Q: What does r2SCAN+rVV10 give for a C atom (in C5H7O2; bonded to O and 2 C; one of 2 alike) of reacted acetylacetone (enol) (split into C5H7O2 (on Y) and H (on O)) on OH-terminated bixbyite Y2O3(111) with a bridging OH density of 3.1 nm⁻² (coverage 0.52 per nm²) (remark: other products may be lower)?
A: The carbon–oxygen bond length is 1.27 Å, the minimum C–C bond length is 1.40 Å, the longest C–C bond length is 1.51 Å and the perpendicular height above the outermost heavy atom of the adsorbate-free substrate is 1.4 Å.

Task: estimate the PBEsol at r2SCAN's lattice result for C on O's site next to Mg on Zr's site in monoclinic ZrO2 in P21/c (charge 0, at a 3-fold site of O, C1 symmetry).
Answer: d(C–O) at the defect 1.311 Å

Task: estimate the r2SCAN+rVV10 result for a C atom (in C2CoO2; bonded to O and Co; one of 2 alike) of the adsorbed product of the step O-H* + CoCp(CO)2 → O-Co(CO)2* + CpH on hydroxylated α-Al2O3(0001), with 15.3 bridging OH per nm² (coverage 0.73 per nm²) (remark: the product may have lower forms).
Answer: carbon–oxygen bond length 1.15 Å, carbon–cobalt bond length 1.72 Å and perpendicular height above the outermost heavy atom of the adsorbate-free substrate 2.7 Å

Q: What does r2SCAN+rVV10 give for a C atom (bonded to O and 2 C, and to Ru of the surface; one of 2 alike) of intact adsorbed 2,2,6,6-tetramethyl-3,5-heptanedione (enol) on clean Ru(0001) (coverage 0.63 per nm²)?
A: The carbon–oxygen bond length is 1.39 Å, the minimum C–C bond length is 1.47 Å, the longest C–C bond length is 1.55 Å, the d(C–Ru_surf) is 2.26 Å and the perpendicular height above the outermost heavy atom of the adsorbate-free substrate is 2.1 Å.

Task: estimate the r2SCAN+rVV10 result for a C atom (in C5MoO5; bonded to O, and to 3 Pt of the surface) of reacted Mo(CO)6 (split into C5MoO5 (on Pt) and CO (on Pt)) on bare Pt(111) (coverage 0.94 per nm²) (remark: other products may be lower).
Answer: carbon–oxygen bond length 1.23 Å, min. C-Pt bond length (to surface) 2.04 Å, max. C-Pt bond length (adsorbate-substrate) 2.10 Å and perpendicular height above the outermost heavy atom of the adsorbate-free substrate 1.3 Å

Task: estimate the r2SCAN+rVV10 result for a C atom (in CO; bonded to O, and to N and Ga of the surface) of reacted CO (turned into CH2NO (with NH2 from the slab, on Ga)) on GaN(10-10) surface with every topmost Ga capped by one NH2 and every topmost N by one H (coverage 1.01 per nm²) (remark: other products may be lower).
Answer: carbon–oxygen bond length 1.23 Å, d(C–N_surf) 1.37 Å, d(C–Ga_surf) 2.03 Å and perpendicular height above the outermost heavy atom of the adsorbate-free substrate 0.3 Å

Task: estimate the r2SCAN+rVV10 result for a C atom (bonded to O and Co; one of 2 alike) of intact adsorbed CoCp(CO)2 on clean anatase TiO2(101) (coverage 0.86 per nm²).
Answer: carbon–oxygen bond length 1.15 Å, carbon–cobalt bond length 1.73 Å and perpendicular height above the outermost heavy atom of the adsorbate-free substrate 2.6 Å

Task: estimate the r2SCAN+rVV10 result for a C atom (bonded to O and W, and to 2 Ta of the surface; one of 2 alike) of intact adsorbed W(CO)6 on structurally distorted (100)-oriented cubic TaN with a bare surface (coverage 0.65 per nm²) (remark: the thin slab distorts; the surface is metastable, as it has a lower form; a lower magnetic state wasn't used).
Answer: carbon–oxygen bond length 1.28 Å, carbon–tungsten bond length 2.27 Å, min. C-Ta bond length (to surface) 2.05 Å, max. C-Ta bond length (adsorbate-substrate) 2.47 Å and perpendicular height above the outermost heavy atom of the adsorbate-free substrate 1.3 Å